First-principles data

compound  space group  functional  remark  highest-frequency Γ mode without LO–TO splitting [cm^-1]
intermetallic HfPdNi  I4mm, No. 107  PET-OMat-S (machine-learned potential)  without LO-TO splitting  188
RaSr2F6  I4/mmm  PET-MAD-S 1.6+D3(BJ) (machine-learned potential)  without LO-TO splitting  338
Sb2SiZr6  P-62m, No. 189  PBEsol  without LO-TO splitting  422
K5H3F2  C2/m  PBEsol  without LO-TO splitting  747
intermetallic Ag9Cu  Pmmm, No. 47  PET-OMat-S (machine-learned potential)  without LO-TO splitting  159
FeIr2  P-3m1  PBEsol  without LO-TO splitting  297
CoPdCuSn  P3m1  PBEsol  without LO-TO splitting  287
intermetallic Y5Ru4Ga  P4/mmm, No. 123  PET-OMAD-S (machine-learned potential)  without LO-TO splitting  219